Calculated properties

[LDA] Ba2IrO4(100) (space group No. 139), t_film = 8.0 Å: work function = 3.06 eV
[rVV10] HfZrTa2Se8 (space group No. 12), two-dimensional (2D) nanosheet, 1 layer thick: cleavage energy = 0.45 J/m²
[r2SCAN+SOC] La5RuTe4 (space group No. 87) (remark: doubtful: it includes the strain energy of another functional's geometry): formation energy = -1.53 eV per atom
[WC] MgYCu4 (space group No. 216): density of states within about 0.4 eV of the Fermi level = 0.463 states/eV per atom
[mBEEF] Pu2TaRh9 (space group P-3m1), (0001) surface, 6.8 Å film: work function = 3.96 eV
[r²SCAN] MgY6Ru5 (space group Immm), (001) surface, 21.6 Å film: work function = 3.47 eV
[LDA] PtTe2 (space group P63mc), sheet, 3 layers: density of states within about 0.2 eV of the Fermi level = 0.289 states/eV per atom
[SevenNet-0 (machine-learned potential)] In3Ga3PAs5 (space group No. 8), Zn_Ga (site 2 of 3), 1/9 substitution: substitution energy = 0.17 eV